formula & system & theory & remark & stable charge state throughout the Si band gap [e] \\
\hline
regular Si-Si bond near the Si(001)/SiO$_{2}$ interface (nitrided SiO$_{2}$) & 1.2 Å into the Si from interface 1, at a site bonded to 1 N + 3 Si & r²SCAN & one site in one model; shallow levels aren't counted & 0.00 \\